HSE06 (partly with r2SCAN force constants) + T-matrix gives an iron-for-tin substitution (FeSn) in rutile stannic oxide (charge -1, 5 unpaired electrons) (remark: not checked against measurements; the defect's scattering is probably a little low; a charged defect's resonance can depend on the cell's size; leaves out scattering by the defect's spin or reorientation) a minimum resonant phonon-scattering frequency, sharp or broad, from the phase shifts δ(ω) of 4.2 THz. r2SCAN with semicore states predicts that an O atom (bonded to 1 In and 2 Ga at 1.83 to 2.08 Å) in amorphous InGaZnO_x (In/Ga/Zn molar ratio 1/2/1) (defect-free, quenched sample 6) (remark: such values missed their lab check; a learned potential made the glass) has a NQCC C_Q for ¹⁷O of 4.91 MHz. DD-PBE0 on HSE06 geometries gives the sulfur–sulfur complex (SSi–SSi) in silicon (charge +1, spin 1/2, about D3d symmetry, nucleus: Si with 1 S at 2.30 Å and 3 Si at 2.33 to 2.36 Å, with the most spin, mean of 6 alike) (remark: probably depends on the cell's size; sensitive to the k-mesh) a spin density integrated over the atom's Voronoi cell of 0.049 electrons. optB88-vdW//rev-vdW-DF2 predicts that the reaction NH3* + Cl* → NH2* + HCl* on Mo(321) precovered with 7.2 Cl per nm² (1.11 nm² cell) (remark: not checked against measurements) has a Δ_rE for separately adsorbed species of 1.31 eV. HISS gives the tungsten–vacancy complex (WHf–VHf) in baddeleyite-type hafnia (net spin 1 μB at charge -1 and 0 μB at charge -2) (remark: one charge is never the lowest (negative U); the host also self-traps holes; from an extrapolated curve; such barriers missed their lab check, and real ones can be far lower) a classical barrier for hole capture at charge state -2 (configuration-coordinate diagram) of 0.04 eV. DFT (PBEsol) gives W substituting for Ni at the Σ11 (113)[1-10] symmetric tilt grain boundary in fluorite NiSi2 (one solute atom per 0.72 nm²) (remark: not checked against measurements) a min E_seg vs. substitutional solute in bulk NiSi2 (E_seg < 0: segregation favored) of -0.77 eV. r2SCAN+rVV10 predicts that the band of the antisymmetric C-H stretch of CH2 bonded to C and N (the higher in wavenumber of 2 such; 2 modes per cell) at the reacting site after the step Hf(NEtMe)4 → Hf(NEtMe)3* + NEtMe* on clean p(2×2)-reconstructed Ge(100) surface with asymmetric dimers (1.3 nm² cell) (remark: the product may have lower forms) has a harmonic band position averaged over modes with intensities as weights of 3011 cm^-1, a Morse estimate of the anharmonic vibrational wave number of 2876 cm^-1 and a harmonic band position after H → D exchange of 2233 cm^-1. rev-vdW-DF2//r2SCAN+rVV10 gives the reaction O-H* + Ni(dmamp)2 → O-Ni(dmamp)* + Hdmamp (first ligand exchange; dmamp = 1-dimethylamino-2-methyl-2-propoxo) on SiO2(101) surface (α-cristobalite) bearing 4.9 OH/nm² as single silanols (1.63 nm² cell) (remark: r2SCAN+rVV10 missed its lab check on barriers; a higher saddle may lie on the way; a lower path may exist; a spin crossing wasn't calculated) an activation barrier from the adsorbed state of 1.14 eV, a ΔE‡ measured from the infinitely separated reactants of -0.50 eV, a reverse barrier from the adsorbed products of 0.07 eV and an energetic span δE, max(E_j − E_i) with state j after state i, desorption included of 2.03 eV. HSE06 on r2SCAN geometries gives La_i in amorphous Si4O5N2 (charge +3, Fermi level at mid-gap, mean over cells' lowest sites) (remark: not checked against measurements; a learned potential made the glass) a solution energy (atomic La reference) of -4.16 eV. LAK on r2SCAN geometries gives a Zn atom (bonded to 4 O; 3.68 Å from the defect) at an O vacancy (charge +2; the missing O was bonded to 1 In and 2 Zn; nearest metals Zn at 2.2 Å, In at 2.2 Å, Zn at 2.2 Å, Zn at 2.5 Å and Zn at 2.8 Å) in indium zinc oxide (amorphous, 1 In per 3 Zn) (remark: such values missed their lab check; a learned potential made the glass) a ⁶⁷Zn NMR quadrupolar coupling parameter C_Q of 20.4 MHz. r2SCAN+rVV10 predicts that a C atom (bonded to H and 2 C) of intact adsorbed hexafluoroacetylacetone (enol) on bare anatase TiO2(101) (coverage 0.86 per nm²) (remark: at best metastable, as a reacted form is lower) has a d_C-H of 1.08 angstrom, a length of the shortest carbon–carbon bond of 1.34 angstrom, a maximum C–C bond length of 1.50 angstrom and a Δz above the uppermost heavy atom of the adsorbate-free surface of 2.2 angstrom. DFT (PBEsol) predicts that diffusion of the Ag_{Ni}-V_{Ni} complex in nickel (path: the lowest for long-range travel) (remark: the same calculation in RPBE missed its lab check) has a ΔV_m (> 0 if the migration barrier rises under compression) of 1.6 Å³, a minimum ∂E_m/∂ε_biax over orientations, (111) plane, tensile strain positive of -44 meV/%, a highest slope of migration energy vs. tensile biaxial strain in the (111) plane among hop orientations of -21 meV/%, a minimum strain derivative of the migration barrier over orientations, uniaxial stress along [100] (tensile strain positive) of -90 meV/% and a maximum strain derivative of the migration barrier over orientations, uniaxial stress along [100] (tensile strain positive) of 48 meV/%. HSE06 (partly with r2SCAN force constants) + T-matrix and Boltzmann transport gives a barium-for-indium substitution (BaIn) in rhombohedral indium gallium zinc oxide (space group R3m, #160) (ordered model, charge -1, no free-carrier scattering, 1e20 defects/cm³) (remark: the same calculation in r2SCAN missed its lab check on dopants that give free carriers; the real, disordered material conducts heat much less well) a mode-averaged phonon scattering rate at 0.5 THz due solely to defect-induced mass disorder of 0.00058 ns⁻¹, a mode-averaged phonon scattering rate at 1 THz due solely to defect-induced mass disorder of 0.0098 ns⁻¹, a mode-averaged phonon scattering rate at 1.5 THz due solely to defect-induced mass disorder of 0.059 ns⁻¹, a mode-averaged phonon scattering rate at 2 THz due solely to defect-induced mass disorder of 0.22 ns⁻¹, a mode-averaged phonon scattering rate at 3 THz due solely to defect-induced mass disorder of 8.5 ns⁻¹ and a mode-averaged phonon scattering rate at 4 THz due solely to defect-induced mass disorder of 4.7 ns⁻¹. rev-vdW-DF2 on r2SCAN+rVV10 geometries gives one He atom in MgAl2O4 in the amorphous state (at one cell's bottleneck, in a ring of 3 Al, 1 Mg and 4 O atoms, centred 1.79 Å from the nearest atom of the undisturbed glass, closest contact He to Al 1.87 Å) (remark: not checked against measurements; a learned potential made the glass) an activation energy of permeability (peak of the lowest-barrier path across the glass, gas-phase reference) of 1.73 eV and a migration barrier from the lowest-energy site to the highest saddle point on the most favorable path through the glass of 1.67 eV. HSE06 ΔSCF gives a Si atom (bonded to 4 O at 1.60 to 1.68 Å; 2.2 Å from the defect's centre; 1.0 Å into the amorphous SiO2 from the SiO2/Hf0.5Zr0.5O2 interface nearest the channel's lower face) at interstitial H (charge +1; 1.0 Å into the amorphous Hf0.5Zr0.5O2 from the SiO2/Hf0.5Zr0.5O2 interface nearest the channel's lower face) in a stack of Hf0.5Zr0.5O2 on SiO2/Si(001) (remark: atoms' shifts narrowly missed their lab check; one small model of the interface; the frozen core made Si's shifts 12% too large in test molecules) a ΔBE (Si 2p, same atom, with defect minus without) of 1.09 eV. HISS predicts that a C vacancy near the interface of nitrided SiO2 on the polar faces of 4H-SiC (0.8 Å into the 4H-SiC from interface 2, the C face, (000-1), of 4H-SiC against nitrided SiO2, at a site bonded to 1 O + 3 Si) (remark: one site in one model; one charge is only metastable; the same calculation in HSE06 missed its lab check) has a defect level (0/-1) above E_V of 4H-SiC of 3.75 eV and a defect level (-1/-2) above E_V of 4H-SiC of 3.91 eV. PBEsol on HSE06 geometries predicts that the chlorine–magnesium complex (ClO–MgZr) in monoclinic zirconium dioxide (charge 0, spin 1/2, on the O site with 3 Zr at a mean 2.09 Å, about C1 symmetry, nucleus: O with 2 Zr at 2.14 to 2.15 Å and 1 Mg at 2.33 Å, with the most spin) (remark: this charge is never the stable one) has an a_iso(¹⁷O) of -24.1 MHz, an anisotropic part b of the ¹⁷O hyperfine interaction (A∥ = a_iso + 2b) of -86.9 MHz, a ¹⁷O NQCC of -9.40 MHz and a spin density integrated over the atom's Voronoi cell of 0.573 electrons. LC-ωPBE-D3(BJ)/SMD//B3LYP-D4 gives the aqueous-phase reaction in which the HO2⁻ anion oxidizes the Si-H bond of a Si(SiH3)3-H cluster used to model silicon (6 further explicit waters, etchant at 1 mol/L, one-step oxidation) (remark: this method missed its lab check; the change with temperature is unreliable) a log10 of the pseudo-first-order Eyring rate constant per bond in s⁻¹ at 80 °C and 1 mol/L etchant of -8.0. rev-vdW-DF2 predicts that an ordered monolayer of the sulfonic acid C12H26O3S (R-SO3H → RSO3* + ½ H2, R = dodecyl) on clean Ta(110) single-crystal surface (4.35 molecules per nm², 1 per cell) (remark: not checked against measurements) has an average reaction energy per adsorbate (uncoated surface and gas as reference, negative = favourable) of -3.38 eV, an areal reaction energy ΔE/A (uncoated surface and gas as reference, ΔE < 0 favorable) of -14.7 eV/nm² and a WF of the uncoated surface of 4.98 eV. G0W0@ωB97X-D3(BJ)//ωB97X-D3(BJ) predicts that gaseous MnI(CO)3 (name: tricarbonyliodomanganese) (remark: not checked against measurements; a ground state's spin is unsure) has a negative of the energy of occupied level 1 relative to vacuum, counted from the highest, degenerate levels grouped of 9.2 eV, a negative of the energy of occupied level 2 relative to vacuum, counted from the highest, degenerate levels grouped of 9.3 eV, a negative of the energy of occupied level 3 relative to vacuum, counted from the highest, degenerate levels grouped of 9.8 eV, a negative of the energy of occupied level 4 relative to vacuum, counted from the highest, degenerate levels grouped of 10.9 eV, a negative of the energy of occupied level 5 relative to vacuum, counted from the highest, degenerate levels grouped of 15.2 eV and a negative of the energy of occupied level 6 relative to vacuum, counted from the highest, degenerate levels grouped of 16.4 eV. harmonic transition-state theory on RPBE//rev-vdW-DF2 predicts that the reaction Zr(C2H4)Cp2Cl* → ZrCp2Cl* + C2H4* on Al-terminated D023-ZrAl3(110) (remark: a lower path, on which other bonds change too, may exist; the barrier may be far too high, as the path may not begin at the reactant's lowest pose) has a log10 of the forward rate constant in s⁻¹ at 200 °C of 2.9, a log10 of the forward rate constant in s⁻¹ at 300 °C of 4.5, a log10 of the forward rate constant in s⁻¹ at 400 °C of 5.7 and a log10 of the reverse rate constant in s⁻¹ at 300 °C, per site at unit coverages of -0.2. r2SCAN with half a core hole predicts that the O atom (of those within 4 Å) whose 1s level changes most at an O vacancy (charge +2) in amorphous InGaZnO_x (In/Ga/Zn molar ratio 1/1/4) (remark: such values missed their lab check; a learned potential made the glass; some sites include a lasting rearrangement of the glass) has an O K-edge onset shift relative to the same atom without the defect, averaged over the 4 sites bonded to 1 Ga and 3 Zn of 0.30 eV, an O K-edge XANES onset-energy shift relative to the defect-free host at the same atom, averaged over the 5 sites coordinated by 1 In, 1 Ga and 1 Zn of -0.43 eV, a mean O K-edge threshold shift with respect to the defect-free structure at the same site, 4 sites bonded to 4 Zn of -0.36 eV, a mean O K-edge XAS centroid shift over 24 sites, relative to the same atom in the defect-free structure of -0.16 eV, a first-moment (centroid) shift ΔE of the O K-edge absorption versus the same atom in the defect-free host, lowest of 24 sites of -1.05 eV and a change in centroid energy of an atom's O K-edge absorption on introducing the defect, highest of 24 sites of 0.30 eV. DD-RSH-CAM gives an iridium-for-zinc substitution (IrZn) in zinc telluride a ZPL for capture of a valence-band hole (initial charge state -1) of 1.55 eV, a Franck–Condon shift for hole capture at charge -1 of 0.38 eV, a mean phonon energy ħω for hole capture at q = -1 of 14 meV, a lower limit on the Huang–Rhys factor for hole capture by a center of charge -1 of 27.6, a classical barrier for nonradiative hole capture in charge state -1 of 0.90 eV and a peak photon energy emitted if hole capture by the -1 charge state is radiative of 1.17 eV. rev-vdW-DF2 gives an ordered monolayer of the carboxylic acid C7H6O2 (R-COOH → RCOO* + ½ H2, R = phenyl) on clean Ir(111) single-crystal surface (4.49 molecules per nm², 2 per cell) (remark: not checked against measurements) a WF of the uncoated surface of 5.79 eV. DFT (PBEsol) gives the band of the antisymmetric W-F stretch of F bonded to Ru and W (one mode per cell) at the reacting site after the step WF5* → WF4* + F* (earlier: WF6 dissociates at its bond to F) on uncovered (0001) face of ruthenium (1.0 nm² cell) (remark: not checked against measurements; the product may have lower forms) an absolute IR intensity A per cell (E-field perpendicular to the surface) of 0.1 km/mol. harmonic transition-state theory on rev-vdW-DF2 predicts that bond scission in CH3N(CH3)CH2CHN(CH3)CH3* to give CH3N(CH3)CHCH2* and N(CH3)2* on NiSi(010) with a mixed Ni–Si termination (axis convention b < a < c) (remark: this method missed its lab check on barriers) has a log10 of the forward rate constant in s⁻¹ at 200 °C of 1.1, a log10 of the forward rate constant in s⁻¹ at 300 °C of 3.4, a log10 of the forward rate constant in s⁻¹ at 400 °C of 5.1 and a log10 of the reverse rate constant in s⁻¹ at 300 °C, per site at unit coverages of -5.3. RPBE//rev-vdW-DF2 predicts that the bond-breaking step that turns adsorbed CH3CHCH into adsorbed CH3CCH plus hydrogen adatom on Si/Ti-terminated Ti5Si3(0001) (remark: the program warned about an electronic state; no saddle, as the path falls straight to the products) has a top of the proposed energy profile, referenced to the adsorbed reactant of 0.02 eV. DFT (r2SCAN) predicts that N on Si's site near the interface of pseudomorphic Si0.75Ge0.25 on Si(001) (7.2 Å into the Si from interface 1) (remark: one site in one model; the same calculation in HSE06 missed its lab check) has a thermodynamic charge transition level ε(0/-1) referenced to the Si0.75Ge0.25 valence band maximum of 0.41 eV. r2SCAN+rVV10 gives aniline adsorbed on fluorinated α-Al2O3(1-102), with 8.2 terminal F and 8.2 bridging F per nm² (coverage 0.82 per nm², intact) (remark: not checked against measurements; the surface is metastable, as it has a lower form; a bond of the surface opens) an adsorbate binding energy E_b (more negative = stronger binding) of -2.47 eV. r2SCAN on HSE06 geometries predicts that osmium at a substitutional site (OsC) in diamond (carbon) (charge +1, spin 1/2, about D2d symmetry, nucleus: C with 4 C at 1.52 to 1.56 Å, 2.58 Å from the atom with the most spin, mean of 4 alike) (remark: another electronic state than HSE06's) has a spin density integrated over the atom's Voronoi cell of 0.001 electrons. DFT (r2SCAN) gives the 13 O atoms (those within 4 Å of the defect) at an O vacancy holding one H (charge +1; as H on metal; the missing O was bonded to 3 In and 1 Zn; nearest metals In at 2.1 Å, Zn at 2.4 Å, In at 2.6 Å, In at 2.7 Å and In at 3.0 Å) in indium zinc oxide (amorphous, 2 In per 1 Zn) (remark: not checked against measurements; a learned potential made the glass; includes a lasting rearrangement of the glass; without the cell's charged background, about 0.2 eV higher per unit of positive charge) a mean O 1s binding energy shift in the initial-state approximation, relative to the same atoms without the defect of 0.26 eV. RPBE gives a Si dangling bond (backed by three Si) near the interface of Al2O3 on Si(001) (0.5 Å into the Si from interface 2, the lower (001) face of Si against Al2O3, total charge 0, reaction: Si-F + H2O → Si-OH + HF) (remark: one path at one site in one model; not checked against measurements) an E_IS − [E(neutral passivated site) + E(H2O, gas)] of 0.50 eV, a relative energy of the transition structure (zero: neutral passivated defect alone + gaseous H2O) of 1.60 eV and an E_FS relative to isolated neutral passivated site + H2O(g) of 0.76 eV.